Relaxed structures from a DFT study of the reaction SiHCl3* → SiCl3* + H* on Ru/Si-terminated CsCl-type RuSi(110) precovered with 6.2 CO per nm²

They can include metastable forms and reference structures, such as a clean host or a free molecule. Learned potentials proposed many of the starting structures, and made any amorphous part.

A slab (C6O6Ru32Si32), relaxed in rev-vdW-DF2 with the first 32 atoms held:
76
Lattice="10.1525 0 0 -3.3842 9.5719 0 0 0 25" pbc="T T F"
Ru 0.846 1.196 6
Si 3.384 1.196 6
Ru 5.922 1.196 6
Si 8.46 1.196 6
Si 0 3.59 6
Ru 2.538 3.59 6
Si 5.076 3.59 6
Ru 7.614 3.59 6
Ru -0.846 5.982 6
Si 1.692 5.982 6
Ru 4.23 5.982 6
Si 6.768 5.982 6
Si -1.692 8.375 6
Ru 0.846 8.375 6
Si 3.384 8.375 6
Ru 5.922 8.375 6
Si 0 0 8.072
Ru 2.538 0 8.072
Si 5.076 0 8.072
Ru 7.614 0 8.072
Ru -0.846 2.393 8.072
Si 1.692 2.393 8.072
Ru 4.23 2.393 8.072
Si 6.768 2.393 8.072
Si -1.692 4.786 8.072
Ru 0.846 4.786 8.072
Si 3.384 4.786 8.072
Ru 5.922 4.786 8.072
Ru -2.538 7.179 8.072
Si 0 7.179 8.072
Ru 2.538 7.179 8.072
Si 5.076 7.179 8.072
Ru 2.608 3.538 10.133
Ru 4.28 5.947 10.119
Ru -0.896 6.018 10.119
Si 1.692 5.982 10.133
Ru 0.776 8.427 10.133
Ru 0.822 1.218 10.168
Si 3.384 1.196 10.156
Ru 5.947 1.175 10.168
Si 8.461 1.197 10.162
Si 0.021 3.624 10.16
Si 5.083 3.586 10.165
Ru 7.622 3.584 10.175
Si 6.768 5.982 10.159
Si 3.363 8.341 10.16
Si -1.7 8.379 10.166
Ru 5.914 8.381 10.175
Ru 0.898 4.802 12.074
Ru 2.487 7.163 12.074
Si 10.139 0.034 12.195
Si 1.694 2.442 12.2
Si 6.782 2.361 12.194
Si -1.617 4.828 12.197
Si 5.001 7.138 12.196
Si 1.691 9.522 12.198
Ru 2.481 0.036 12.315
Ru 4.285 2.355 12.315
Ru 9.281 2.443 12.349
Si 3.367 4.825 12.319
Ru 5.893 4.808 12.304
Si 0.017 7.138 12.318
Ru -2.51 7.155 12.304
Ru 4.256 9.524 12.349
C 4.212 2.424 14.217
C -0.723 2.498 14.237
C 6.189 4.631 14.18
C 7.342 7.341 14.178
C -0.809 9.523 14.215
C 4.106 9.469 14.237
O 6.396 4.513 15.309
O 7.133 7.465 15.306
O -0.629 2.538 15.387
O 4.165 2.475 15.368
O 4.01 9.43 15.387
O -0.746 9.458 15.365
